DFT results

With DFT (PBEsol), we obtain for YSn2 [P6/mmm, no. 191] a computed bandgap of 0.00 eV.
With TASK, we obtain for Hf3Br2Cl4 [P3m1] (-1.5% biaxial strain in the (0001) plane) a computed E_g^dir of 2.039 eV.